Within r2SCAN+rVV10, NbS2 in P-3m1 is found to have a lowest q = 0 optical phonon frequency ν_opt (minus sign if imaginary) of 218.0 cm⁻¹.